C15 TaV2 (Fd-3m), neutral V vacancy, 24-atom cell, V-rich by r2SCAN meta-GGA -> formation energy 2.79 eV
magnesium fluoride (MgF₂), (100) thin film, approximately 9 Å thick, with Cl on the outermost F sites by DFT-LDA -> VBM depth below vacuum 7.42 eV